{"compound": "uncovered, distorted (100) face of TaN in its cubic phase", "system": "In atom (bonded to 3 C, and to N of the surface) of intact adsorbed InMe3, areal coverage of 0.65 per square nanometer", "method": "r2SCAN+rVV10", "remark": "the thin slab distorts; the surface is metastable, as it has a lower form; at best metastable, as a reacted form is lower", "shortest bond length In-C [Å]": 2.17, "longest bond length In-C [Å]": 2.23, "bond length In-N (to the surface) [Å]": 2.27, "height above the adsorbate-free surface's top heavy atom [Å]": 1.7}